Q: What does MS2 give for CuPPtS₂ in Cmc2₁, no. 36?
A: The theoretical smallest direct gap is 0.771 eV.

Task: estimate the rev-vdW-DF2 result for HgMnCl6 in C2/m.
Answer: net magnetic moment μ 0.38 Bohr magnetons per atom

Task: estimate the HLE17 result for C8H6S2 in P21/c (+0.75% uniaxial strain along [001]).
Answer: theoretical smallest direct gap 2.872 eV

Q: What does OFR2 give for HfW2CrN2 in P4mm?
A: The heat of formation is -0.74 eV/atom.

Task: estimate the PET-OMAD-S (machine-learned potential) result for CInSc₂Sn in P4/mmm, no. 123 (remark: without LO-TO splitting).
Answer: ω_max(Γ) 527 cm^-1

Task: estimate the AK13 result for AgAl₂AuO₄ in P6̄m2, no. 187.
Answer: theoretical smallest direct gap 2.564 eV

Task: estimate the PBEsol result for IrRu₅ in Cmmm, no. 65 (-1% equibiaxial strain in (001)).
Answer: density of states within about 0.2 eV of the Fermi energy 0.959 states/eV per atom, energy difference ΔE with respect to the unstrained lattice 5.650 meV/atom and mean in-plane stress (negative in compression) -6.333 GPa

Task: estimate the PBEsol result for CoIrLu₂ in P4/mmm, no. 123.
Answer: reflectivity R(λ = 589 nm) 48.52 %, optical constant n at 589 nm 2.359, k (589 nm) 2.655, optical constant n at 193 nm 1.748 and k (193 nm) 2.417

Task: estimate the PBEsol result for a two-dimensional crystal of CdSeSnTe (+1% in-plane biaxial strain).
Answer: lowest zone-center optical phonon frequency (negative if imaginary) 14.55 cm^-1

Q: What does HSE12s give for Al₃BN₆Sc₂ in R3, no. 146?
A: The theoretical smallest direct gap is 4.859 eV.

Q: What does SOGGA11 give for AgAlO2 in P63/mmc?
A: The electron band mass is 0.51 m_0.

Q: What does PBEsol give for TaNbO5 in Pm (at 5 GPa)?
A: The theoretical VBM–CBM gap is 2.04 eV.